Simulation summary

* TaWMo2Se8 (No. 156), -2% biaxial strain in the (0001) plane: PBE+D3(BJ) D(E) averaged from about 0.4 eV below to about 0.4 eV above E_F 0.224 states/eV per atom, energy relative to the unstrained structure 11.84 meV per atom, average in-plane stress (σ_xx + σ_yy)/2 (tensile > 0) -4.718 GPa
* ordered Cd0.5Zn0.5SnO2 (No. 99): SevenNet-0+D3(BJ) (machine-learned potential) (remark: without LO-TO splitting) top zone-centre optical mode 467 cm^-1
* ScIn2N3 (Cmc21), +1% uniaxial strain along [001]: DFT (PBEsol) energy relative to the unstrained structure 0.515 meV per atom, uniaxial stress (tension positive) 1.067 GPa
* Sn2SSe (Pmn21), -1% biaxial strain in the (010) plane: HSEsol theoretical band gap 0.92 eV
* CuMg4P3 (No. 187), at 1 GPa: PET-OMat-S (machine-learned potential) mean atomic volume 18.7 Å^3/atom
* CoFe (No. 166), started as CuPt type: DFT (PBE) formation energy per atom 0.06 eV atom⁻¹
* Hf3Nb3Al6C10 (P-3m1): DFT (PBEsol) mean atomic volume 11.4 Å^3/atom
* ordered PtGe0.5Si0.5 (No. 31), +3% biaxial strain in the (001) plane, other dimensions held: DFT (PBEsol) D(E) averaged from about 0.2 eV below to about 0.2 eV above E_F 0.270 states/eV per atom
* HgMg3S2Te2 (P3m1): PET-OMat-S (machine-learned potential) formation energy per atom -0.86 eV atom⁻¹
* zircon ThGeO4, -3% uniaxial strain along [100], other dimensions held: DFT (r2SCAN) (remark: without LO-TO splitting) top zone-centre optical mode 864 cm^-1
* ordered Zr0.5Hf0.5O2 (No. 12): DFT (r2SCAN) formation energy per atom -3.73 eV atom⁻¹
* HfO2 (P42/nmc), +1.6% biaxial strain in the (001) plane: DFT (PBEsol) static relative permittivity 163.0; vs measured: unstrained HfO2 (phase not stated): static permittivity = 25 (298 K)